DFT results

At the PET-OMat-S (machine-learned potential) level, rhombohedral Ga<sub>13</sub>N<sub>2</sub> (R-3m) shows a formation energy of 0.06 eV atom⁻¹.
According to r²SCAN, monoclinic AgAu<sub>3</sub>Sn<sub>2</sub>Ti<sub>2</sub>Te<sub>8</sub> (C2) has a formation energy of -0.24 eV atom⁻¹.
According to mBEEF, orthorhombic VOF<sub>3</sub> (Cmc2<sub>1</sub>) (remark: doubtful: it includes the strain energy of another functional's geometry) has a formation energy of -2.79 eV atom⁻¹.
In experiments on In2O3 (R-3c), the formation enthalpy is -925.92 kJ/mol (α, 298 K). At the GGA-PBEsol level, corundum-type In2O3 (R-3c) shows a formation energy of -1.66 eV atom⁻¹.